At the r2SCAN meta-GGA level, IrAlO4 in Pmmn shows a formation enthalpy of -1.89 eV per atom.

According to RPA@r²SCAN, MoP2 in Cmc21 has a formation enthalpy of -0.55 eV per atom.